Calculated properties

formula; system; functional; remark; initial-state chemical shift of the In 1s binding energy from its mean in the defect-free film [eV]; In 1s binding energy shift in the initial-state approximation, relative to the same atom without the defect [eV]
amorphous indium zinc oxide with an atomic In:Zn ratio of 5:1; "In atom (bonded to 6 O; 3.88 Å from the defect) at interstitial H (charge +1; as a hydroxyl; nearest metals In at 2.6 Å, In at 2.8 Å, In at 2.9 Å, In at 2.9 Å and In at 3.1 Å)"; r²SCAN; "not checked against measurements; a learned potential made the glass; without the cell's charged background, about 0.2 eV higher per unit of positive charge; with the core hole its sign may differ"; -0.37; -0.11
In2O3 (amorphous); "In atom (bonded to 5 O; to 6 O without the defect; 2.82 Å from the defect) at an O vacancy (charge 0; the missing O was bonded to 4 In; nearest metals In at 1.9 Å, In at 2.1 Å, In at 2.3 Å, In at 2.8 Å and In at 3.9 Å)"; r²SCAN; "not checked against measurements; a learned potential made the glass; the structure isn't a minimum in HSE06; it may ionize in a larger cell; with the core hole its sign may differ"; -0.06; -0.03
amorphous In-Ga-Zn-O (In:Ga:Zn = 10:1:1); "In atom (bonded to 6 O; 3.89 Å from the defect) at an O vacancy holding one H (charge +1; as H on metal; the missing O was bonded to 2 In and 1 Ga; nearest metals Ga at 2.0 Å, In at 2.3 Å, In at 2.7 Å, Zn at 3.7 Å and Ga at 3.8 Å)"; r²SCAN; "not checked against measurements; a learned potential made the glass; without the cell's charged background, about 0.2 eV higher per unit of positive charge; with the core hole its sign may differ"; -0.22; 0.10